When MgPb2SnTe4 (C2/m) is calculated with DFT-LDA, the ΔH_f is -0.44 eV atom⁻¹.

When MgScY (I4mm) is calculated with HSE06 hybrid DFT, the ΔH_f is -0.05 eV atom⁻¹.

When Fe3PtB2 (Fmm2, #42) is calculated with optB86b-vdW (remark: doubtful: it includes the strain energy of another functional's geometry), the ΔH_f is -0.20 eV atom⁻¹.

We ran r2SCAN meta-GGA on BaPdH2 (R-3m, #166) and found that its ΔH_f is -0.56 eV atom⁻¹.

We ran r2SCAN meta-GGA on SrAgI2Br (C2, #5) and found that its ΔH_f is -1.50 eV atom⁻¹.

When ZrRhPdAl (F-43m, #216) is calculated with HSE06 hybrid DFT (remark: doubtful: it includes the strain energy of another functional's geometry), the ΔH_f is -1.03 eV atom⁻¹.

When Mg3ZnSe4 (Cm) is calculated with r2SCAN+D3(BJ), the ΔH_f is -1.29 eV atom⁻¹.

When KBa2BiO (P4/mmm, #123) is calculated with r2SCAN meta-GGA, the ΔH_f is -1.68 eV atom⁻¹.

When MgHg3S4 (P-4m2, #115) is calculated with WC (remark: doubtful: it includes the strain energy of another functional's geometry), the ΔH_f is -0.51 eV atom⁻¹.

We ran DFT-LDA on Sc2InYN4 (P4mm, #99) and found that its ΔH_f is -1.62 eV atom⁻¹.

When Pb3Cd2S5 (R-3m, #166) is calculated with HSE06 hybrid DFT (remark: doubtful: it includes the strain energy of another functional's geometry), the ΔH_f is -0.59 eV atom⁻¹.

We ran DFT (PBEsol) on Sr2HgO2Cl2 (C2/m) and found that its ΔH_f is -2.13 eV atom⁻¹.

When Sn5Pb4Si (R3m, #160) is calculated with r2SCAN meta-GGA, the ΔH_f is 0.16 eV atom⁻¹.

We ran DFT-LDA on Ca2NiP (Amm2, #38) and found that its ΔH_f is -0.78 eV atom⁻¹.

When Ga3AlNP3 (Pmm2, #25) is calculated with HSE06 hybrid DFT, the ΔH_f is -0.41 eV atom⁻¹.

We ran DFT-LDA on Ti2TaAl5 (Pmmm) and found that its ΔH_f is -0.39 eV atom⁻¹.

When BaCaH2N2 (I41md) is calculated with r2SCAN meta-GGA, the ΔH_f is -0.75 eV atom⁻¹.

When CdZn3O4 (P-4m2) is calculated with r2SCAN meta-GGA, the ΔH_f is -1.52 eV atom⁻¹.

When palladium(IV) oxide (PdO2) (P-3m1, #164) is calculated with RPA@r2SCAN, the ΔH_f is -0.37 eV atom⁻¹.

We ran PET-OMAD-S (machine-learned potential) on Sc2AlN3 (P-3m1, #164) and found that its ΔH_f is -1.80 eV atom⁻¹.

We ran PET-OMat-S (machine-learned potential) on NiCu2Ag (P2/m, #10) and found that its ΔH_f is 0.14 eV atom⁻¹.

When InGaCdO4 (Imma, #74) is calculated with r2SCAN+D4, the ΔH_f is -1.81 eV atom⁻¹.

We ran MS2 on KPS3 (Immm, #71) (remark: doubtful: it includes the strain energy of another functional's geometry) and found that its ΔH_f is -0.75 eV atom⁻¹.

We ran DFT (PBEsol) on HfZrCoNi (Amm2) and found that its ΔH_f is -0.45 eV atom⁻¹.

When Cd2Zn3S4Se (Imm2) is calculated with r2SCAN+rVV10, the ΔH_f is -0.90 eV atom⁻¹.

We ran DFT (PBEsol) on ZnHg3S2Se2 (C2) and found that its ΔH_f is -0.33 eV atom⁻¹.

We ran HSE06 hybrid DFT on La2Al3Sn (Pmm2) and found that its ΔH_f is -0.68 eV atom⁻¹.

When SrPdZn2In (Imm2, #44) is calculated with DFT (PBEsol), the ΔH_f is -0.40 eV atom⁻¹.

We ran r2SCAN+D4 on In2AlBSb4 (Amm2, #38) (remark: doubtful: it includes the strain energy of another functional's geometry) and found that its ΔH_f is 0.08 eV atom⁻¹.

When Ba5SnS6 (C2/m, #12) is calculated with r2SCAN meta-GGA, the ΔH_f is -2.09 eV atom⁻¹.

When magnesium indium selenide (MgIn2Se4) (I422, #97) is calculated with WC, the ΔH_f is -0.53 eV atom⁻¹.

We ran TM on Ta2Nb4Mo3W3 (Cm, #8) (remark: doubtful: it includes the strain energy of another functional's geometry) and found that its ΔH_f is -0.07 eV atom⁻¹.